Calculated properties

Compound  Symmetry  Case  Theory  Remark  Surface energy per unit area [J/m^2]
HfTaOs4Al2  P4/mmm  (312) surface  r²SCAN  -  3.15
(105)-oriented CsLiMnS2 surface  I-4m2, no. 119  -  r²SCAN  -  0.42
NaInSnO4  Pmc21  (001) surface  r²SCAN  may be polar  1.13
(013)-oriented NbNiGe surface  Pnma, no. 62  no spin  r²SCAN  -  2.19
(311)-oriented Ba2HgIrO6 surface  Fm-3m, no. 225  -  r2SCAN+rVV10  perhaps lowered by a distortion  0.92
(110)-oriented RhVTe2 surface  P21/m, no. 11  -  r2SCAN+rVV10  -  1.08
(121)-oriented AuInSe2 surface  P42/m, no. 84  -  r²SCAN  -  0.25
(111)-oriented Ta24Os5Au3 surface  P4/mmm, no. 123  -  r²SCAN  -  2.80
(310)-oriented KGeH3 surface  Pnma, no. 62  -  r²SCAN  -  0.17
(201)-oriented Cu5AuSnGe surface  Pmm2, no. 25  -  r²SCAN  -  0.93
(001)-oriented AgNiFe9F30 surface  P-1, no. 2  -  r2SCAN+U  may be polar  0.58
(211)-oriented Y2BeAl2O7 surface  P-421m, no. 113  -  r²SCAN  -  1.36
Fe2RhGe  F-43m  (331) surface  r²SCAN  -  1.78
BaCu2S2  Pnma  (012) surface  r²SCAN  -  0.56
Li6SrLa4V8O24  P2  (010) surface  r²SCAN  may be polar  0.94
(230)-oriented Ni12Ga7GeAs4 surface  Pm, no. 6  no spin  r²SCAN  -  1.54
(102)-oriented Rh2NbAl surface  P4/mmm, no. 123  -  r²SCAN  -  2.36
(10-11)-oriented Hf2TaC2N surface  P63/mmc, no. 194  -  r²SCAN  -  2.85
(001)-oriented La2FeTiPN3 surface  P4/nmm, no. 129  -  r²SCAN  may be polar  1.40
(001)-oriented Mn2Co4SiAs surface  P21/m, no. 11  -  r²SCAN  -  1.67
(110)-oriented LiTaNb2N4 surface  Pnn2, no. 34  -  r²SCAN  -  2.33
(001)-oriented Fe5Co3Al20 surface  Amm2, no. 38  -  r²SCAN  -  1.65
(11-20)-oriented Ta2MnCo3 surface  P63/mmc, no. 194  -  r2SCAN+rVV10  -  3.07
VSi6C6HS2  P3m1  (0001) surface  r²SCAN  -  0.14
(0001)-oriented FePtGa surface  P63/mmc, no. 194  -  r²SCAN  -  1.15
(10-1)-oriented Li2Ca2NdYF12 surface  P1, no. 1  -  r²SCAN  -  0.73
(11-1)-oriented Ti5Co2Pd13 surface  C2/m, no. 12  -  r²SCAN  -  1.90
MgTiO2  R-3m  (10-14) surface  r²SCAN  -  0.89
(100)-oriented La4SbO4I surface  P2/m, no. 10  -  r2SCAN+D4  may be polar  0.71
(101)-oriented SrMn2GaAsO3 surface  I4mm, no. 107  -  r²SCAN  -  0.73
(100)-oriented ordered Hg0.5Cd0.5Ge0.5Si0.5P2 surface  I-4, no. 82  -  r2SCAN+rVV10  -  1.00
Mn2SiO4  I-42d  (112) surface  r²SCAN  perhaps lowered by a distortion  1.25